Calculated properties

Ga5N2As3 (Imm2, orthorhombic); LDA (remark: doubtful: it includes the strain energy of another functional's geometry); formation energy -0.25 eV/atom
ordered Ba0.5Sr0.5Hf0.5Ti0.5O3 (Pmmm, orthorhombic); LDA (remark: doubtful: it includes the strain energy of another functional's geometry); formation energy -3.58 eV/atom
PtPdTe2S2 (P2/m, monoclinic); r2SCAN+rVV10 (remark: doubtful: it includes the strain energy of another functional's geometry); formation energy -0.39 eV/atom
ordered In0.5Ga0.5Se0.75Te0.25 (P3m1, trigonal); LDA (remark: doubtful: it includes the strain energy of another functional's geometry); formation energy -0.40 eV/atom
Cd4S2SeTe (P3m1); PET-OMat-S (machine-learned potential); formation energy -0.57 eV/atom
CaF2 (P42/mnm, tetragonal); PET-MAD-S 1.6+D3(BJ) (machine-learned potential); formation energy -4.21 eV/atom [lab value: CaF2 (Fm-3m): formation enthalpy = -1219.6 kJ/mol]
TaZr3Si3Ge (Pm, monoclinic); PBEsol (remark: doubtful: the cells may differ in a second way, such as a distortion that only some of them made, so their differences needn't come from the stated change); formation energy -0.83 eV/atom
TaVO5 (Pm, monoclinic); PBEsol (remark: doubtful: it includes the strain energy of another functional's geometry); formation energy -2.47 eV/atom